When CHCHCCHCH adsorbed on the Mo(110) surface is calculated with optB88-vdW//rev-vdW-DF2 (remark: the same calculation in rev-vdW-DF2 missed its lab check), the ΔE_form (ref. CH4(g) and H2(g)) is 3.36 eV.

When CH3CC adsorbate on the silicon-terminated (112) face of tetragonal-phase MoSi2 is calculated with RPBE//rev-vdW-DF2 (remark: the same calculation in rev-vdW-DF2 missed its lab check; the surface itself rearranges), the ΔE_form (ref. CH4(g) and H2(g)) is 3.90 eV.

When CH2CHCHCH2O adsorbed on Ru(10-11) is calculated with optB88-vdW//rev-vdW-DF2 (remark: the same calculation in rev-vdW-DF2 missed its lab check), the energy of formation from CH4(g), H2O(g) and H2(g) is 2.19 eV.

When O interstitial in 3:2:1 (In:Ga:Zn) amorphous In-Ga-Zn oxide (at a site where it rests at charge 0 as a peroxide ion, with O bonded to Ga at 1.94 Å, Ga at 2.00 Å, and O bonded to Zn at 1.97 Å, Zn at 2.35 Å, Fermi level at the conduction band minimum, against ½O2) is calculated with r2SCAN (remark: a learned potential made the glass; not checked against measurements, and a related check on crystals missed; a single hole may be bound too weakly; one site in one model), the defect formation energy, q = -1 is 0.29 eV.

We ran HISS on a-InGaZnO4:F_i (site of a threefold-coordinated fluoride anion at charge -1, F bound to Ga at 1.88 Å and In at 2.49 and 2.56 Å, EF at the bottom of the conduction band, with respect to ½F2) (remark: a learned potential made the glass; not checked against measurements; one site in one model) and found that its defect formation energy, q = -1 is -3.50 eV.

We ran r²SCAN+rVV10//rev-vdW-DF2 on CHCHCHCHCH adsorbed on the Rh(111) surface precovered with 4.0 × 10^14 CO/cm² (surface cell area 1.01 nm²) (remark: the same calculation in rev-vdW-DF2 missed its lab check on clean surfaces; the slab's lower magnetic state isn't used) and found that its ΔE_form (ref. CH4(g) and H2(g)) is 4.17 eV and its ΔE_ads relative to the clean surface (positive = weaker adsorption) is -0.15 eV.

We ran HSE06 on F_O in amorphous Ga-Zn oxide (Ga:Zn = 1:5) (former O site (4 × Zn, originally 1.96, 2.00, 2.02, 2.03 Å), EF at CB edge, vs. 1/2 F2 and 1/2 O2) (remark: a learned potential made the glass; not checked against measurements; one site in one model; the ion has left its site, so it's more like an interstitial near a neutral vacancy) and found that its defect formation energy, q = -1 is 0.62 eV.

When atomic Si adsorbed on Ni(111) is calculated with optB88-vdW//rev-vdW-DF2 (remark: the same calculation in rev-vdW-DF2 missed its lab check), the ΔE_form (ref. SiH4(g) and H2(g)) is -0.77 eV.

When SiF3 adsorbed on Si-terminated C49-TiSi2(021) (axes a < c < b) is calculated with optB88-vdW//rev-vdW-DF2 (remark: the same calculation in rev-vdW-DF2 missed its lab check), the energy of formation from HF(g), SiH4(g) and H2(g) is -4.65 eV.

When CHCHO adsorbed on the Ir(211) surface is calculated with RPBE//rev-vdW-DF2 (remark: the same calculation in rev-vdW-DF2 missed its lab check), the energy of formation from CH4(g), H2O(g) and H2(g) is 2.48 eV.

When CH3CHCHC adsorbed on the Co(0001) surface is calculated with optB88-vdW//rev-vdW-DF2 (remark: the same calculation in rev-vdW-DF2 missed its lab check), the ΔE_form (ref. CH4(g) and H2(g)) is 3.59 eV.

We ran HSE06 on H_O (one H on an O site) in amorphous In-Ga-Zn oxide with In:Ga:Zn = 1:3:2 (average for 5 sites, each surrounded by 2 Ga and 1 Zn, Fermi energy at the conduction band edge, chemical potentials set by ½O2 and ½H2) (remark: a learned potential made the glass; not checked against measurements) and found that its defect formation energy, q = +1 is 4.06 eV.

When SiIN(C(CH3)(NCH3))(CH3) adsorbed on Ru/Si-terminated CsCl-type RuSi(110) is calculated with rev-vdW-DF2 (remark: this method missed its lab check), the ΔEf (references: CH4(g), NH3(g), SiH4(g), HI(g), H2(g)) is 1.24 eV.